DFT results

When Al4As3P [P-43m] is calculated with GFN1-xTB (tight binding), the polycrystalline shear modulus in the Voigt-Reuss-Hill approximation is 30.47 GPa, the E_VRH is 79.60 GPa, the highest phonon frequency at q = 0 for the cell used in the calculation is 386.3 cm^-1, the formation energy referenced to the F4̄3m phases of AlP and AlAs is -20.07 meV atom⁻¹, the νH is 0.306 and the empirical Vickers hardness estimate is 4.600 GPa.

When CdBeSSe [P3m1, trigonal] is calculated with PBEsol, the volume per atom is 20.6 Å³/atom.